BaGeSi$_{3}$O$_{9}$ (P$\bar{6}$c2), evaluated at temperature T = 600 K
functional: DFT (r2SCAN)
frequency below which heat is carried (50%): 81 cm-1
frequency below which heat is carried (90%): 342 cm-1

Rb2Hf3OF12 (R-3m), at 300 K
functional: DFT (r2SCAN)
median speed (heat carriers along the best direction): 1.3 km/s
median lifetime (heat carriers along the best direction): 5.1 ps

Sb$_{4}$Se$_{3}$S$_{3}$ (Pmc2$_{1}$), positive charge carriers (holes)
functional: HSE06+SOC
highest power factor over relaxation time (300 K): 10 ×10¹⁰ W/(m K² s)
highest power factor over relaxation time (600 K): 20 ×10¹⁰ W/(m K² s)
highest power factor over relaxation time (900 K): 29 ×10¹⁰ W/(m K² s)

BaSrS2 (R-3m), at 300 K
functional: r2SCAN+rVV10
lattice thermal conductivity: 6.0 W/(m K)
isotopically pure lattice thermal conductivity: 6.1 W/(m K)
lattice thermal conductivity in 100 nm grains: 3.6 W/(m K)
lattice thermal diffusivity: 4.6 mm²/s
isochoric heat capacity: 1.32 MJ/(m³ K)
heat capacity weighted anharmonic linewidth percent of frequency: 1.6

NaSi (C2/c)
functional: DFT (r2SCAN)
vibrational free energy (50 K): 34 meV/atom
vibrational free energy (100 K): 30 meV/atom
vibrational free energy (200 K): 11 meV/atom
vibrational free energy (298 K): -19 meV/atom
vibrational free energy (600 K): -153 meV/atom
vibrational free energy (1000 K): -388 meV/atom

BiScIn$_{2}$O$_{6}$ (R3)
functional: DFT (r2SCAN)
rms displacement at 298 K (O, c): 0.093 Å
rms displacement at 298 K (O, perpendicular to c): 0.082 Å

CsLuCdTe$_{3}$ (Cmcm)
functional: HSE06+SOC
undoped carriers of each sign (900 K): 3.7e+14 per cm³

tetragonal strontium dicarbide, positive charge carriers (holes)
functional: r2SCAN+SOC
Seebeck coefficient at 600 K (doping 1e+18 per cm³): 805 μV/K
Seebeck coefficient at 600 K (doping 1e+19 per cm³): 607 μV/K
Seebeck coefficient at 600 K (doping 1e+20 per cm³): 410 μV/K
Seebeck coefficient at 600 K (doping 1e+21 per cm³): 223 μV/K

rhombohedral yttrium oxyfluoride, positive charge carriers (holes)
functional: PBEsol on HSE06 bands
remark: At their thermal speed the carriers would travel less than 0.5 nm between collisions, so transport in bands, which the calculation assumes, doesn't hold
density of states mass of all valleys at 300 K: 8.8 m_e
effective density of states at 300 K: 66 ×10¹⁹ per cm³
modelled Seebeck coefficient at 1e18 per cm3 at 300 K: 690 μV/K
modelled highest power factor at 300 K: 7.5 μW/(cm K²)
electronic permittivity: 3.10
static permittivity: 13.3

ZnInGaTe$_{2}$Se$_{2}$ (P1), positive charge carriers (holes)
functional: r2SCAN+SOC
Seebeck coefficient at 900 K (doping 1e+18 per cm³): 677 μV/K
Seebeck coefficient at 900 K (doping 1e+19 per cm³): 480 μV/K
Seebeck coefficient at 900 K (doping 1e+20 per cm³): 290 μV/K
Seebeck coefficient at 900 K (doping 1e+21 per cm³): 131 μV/K

SrHfV$_{2}$O$_{8}$ (C2/m), negative charge carriers (e⁻)
functional: r2SCAN+SOC
Seebeck coefficient at 600 K (doping 1e+18 per cm³): -638 μV/K
Seebeck coefficient at 600 K (doping 1e+19 per cm³): -440 μV/K
Seebeck coefficient at 600 K (doping 1e+20 per cm³): -246 μV/K
Seebeck coefficient at 600 K (doping 1e+21 per cm³): -78 μV/K

CaNb$_{4}$O$_{11}$ (P6$_{3}$22)
functional: DFT (r2SCAN)
mean phonon frequency (Ca): 174 cm-1
mean phonon frequency (Nb): 240 cm-1
mean phonon frequency (O): 431 cm-1

P$_{2}$TeSe$_{6}$ (R3), negative charge carriers (e⁻)
functional: HSE06+SOC
Seebeck coefficient at 900 K (doping 1e+18 per cm³): -734 μV/K
Seebeck coefficient at 900 K (doping 1e+19 per cm³): -538 μV/K
Seebeck coefficient at 900 K (doping 1e+20 per cm³): -341 μV/K
Seebeck coefficient at 900 K (doping 1e+21 per cm³): -152 μV/K

LaIr$_{2}$GeSi (I4mm)
functional: PBEsol+SOC
electron phonon coupling lambda: 0.30
three lowest branches share of lambda: 28 %
superconducting temperature: 0.00 K
superconducting temperature anisotropic: 0.00 K
Sommerfeld coefficient with phonon enhancement: 5.9 mJ/(K² mol of formula units)
states of both spins at Fermi level: 0.39 per eV per atom

RbCu2TaTe4 (Ama2), electrons
functional: r2SCAN+SOC
remark: The undoped crystal's own electrons and holes change the coefficient by 10 μV/K or more up to 10¹⁸ per cm³ at 900 K, and the second set's often at heavier doping and lower temperature too. Those values hang on the gap, and on giving electrons and holes the same relaxation time. r2SCAN usually makes a gap too narrow. HSE06 gives these bands a gap of 1.70 eV
Seebeck coefficient at 300 K (doping 1e+18 per cm³): -664 μV/K
Seebeck coefficient at 300 K (doping 1e+19 per cm³): -467 μV/K
Seebeck coefficient at 300 K (doping 1e+20 per cm³): -277 μV/K
Seebeck coefficient at 300 K (doping 1e+21 per cm³): -107 μV/K

ScAl$_{2}$CON (R$\bar{3}$m)
functional: HSE06+SOC
undoped Seebeck coefficient (600 K): -63 μV/K
undoped Seebeck coefficient (900 K): -13 μV/K

lanthanum vanadate (P4/nbm)
functional: DFT (r2SCAN)
highest phonon frequency: 931 cm-1
highest longitudinal phonon frequency at gamma: 926 cm-1
mean phonon frequency: 365 cm-1
Debye temperature of the mean phonon frequency: 701 K
widest phonon gap: 225 cm-1
zero point energy: 67.9 meV/atom

Ca4AsNSe (I4mm), electrons
functional: r2SCAN+SOC
highest power factor over relaxation time (300 K): 3.1 ×10¹⁰ W/(m K² s)
highest power factor over relaxation time (600 K): 8.4 ×10¹⁰ W/(m K² s)
highest power factor over relaxation time (900 K): 15 ×10¹⁰ W/(m K² s)

silver tetrachloropalladate (Cmce), negative charge carriers (e⁻)
functional: r2SCAN+SOC
remark: The undoped crystal's own electrons and holes change the coefficient by 10 μV/K or more up to 10¹⁹ per cm³ at 900 K, and the second set's often at heavier doping and lower temperature too. Those values, of which some even have their sign reversed, hang on the gap, and on giving electrons and holes the same relaxation time. r2SCAN usually makes a gap too narrow. HSE06 gives these bands a gap of 2.32 eV
Seebeck coefficient at 600 K (doping 1e+18 per cm³): -762 μV/K
Seebeck coefficient at 600 K (doping 1e+19 per cm³): -564 μV/K
Seebeck coefficient at 600 K (doping 1e+20 per cm³): -366 μV/K
Seebeck coefficient at 600 K (doping 1e+21 per cm³): -169 μV/K

Cu$_{2}$ZnO$_{3}$ (Pmmn)
functional: DFT (r2SCAN)
isochoric specific heat at 298 K: 0.509 J/(g K)

cubic perovskite BaNbO3 (Pm-3m), Nb 3d core level, reference: niobium, in space group 229
functional: DFT (r2SCAN)
binding energy from the Fermi level: 204.73 eV
binding energy shift: 2.43 eV
initial state part of the shift: 2.94 eV
screening part of the shift: -0.52 eV

Mo$_{3}$Al$_{8}$ (C2/m)
functional: r2SCAN+SOC
remark: The undoped crystal's own electrons and holes change the coefficient by 10 μV/K or more up to 10²⁰ per cm³ at 300 K, up to 10²¹ at 600 K and up to 10²¹ at 900 K, and the second set's often at heavier doping and lower temperature too. Those values, of which some even have their sign reversed, hang on the overlap, and on giving electrons and holes the same relaxation time. HSE06 gives these bands a gap of 0.18 eV
undoped conductivity over relaxation time (third, 300 K): 3.1 ×10¹⁸ per Ω m s
undoped conductivity over relaxation time (third, 600 K): 5.0 ×10¹⁸ per Ω m s
undoped conductivity over relaxation time (third, 900 K): 7.6 ×10¹⁸ per Ω m s

Li2B3O4F3 (P212121), at 300 K
functional: DFT (r2SCAN)
lattice thermal conductivity within one 100 nm grain (a): 0.87 W/(m K)
lattice thermal conductivity within one 100 nm grain (b): 1.8 W/(m K)
lattice thermal conductivity within one 100 nm grain (c): 0.98 W/(m K)

BaAu2GeS4 (I222)
functional: r2SCAN+rVV10
mean on site force constant (Ba): 47 N/m
mean on site force constant (Au): 119 N/m
mean on site force constant (Ge): 248 N/m
mean on site force constant (S): 142 N/m